hybrid DFT (HSE06) gives a Mg-for-Li substitution in cubic LiZrPdAl (No. 216) (on 1 of 8 sublattice sites) a theoretical largest eigenvalue gap in the neighborhood of the Fermi level of 0.539 eV and a theoretical HOMO-LUMO energy gap ΔEHL of 0.000 eV.

DFT (PBEsol) predicts that a F-for-O substitution (next to 6 Sr) in cubic ordered Sr0.75Ca0.25O (No. 221) (on 1 of 16 sublattice sites) (remark: doubtful: the moment doesn't fit the electron count, so bands are partly filled on this k-mesh) has a theoretical largest eigenvalue gap in the neighborhood of the Fermi level of 3.189 eV and a theoretical HOMO-LUMO energy gap ΔEHL of 0.000 eV.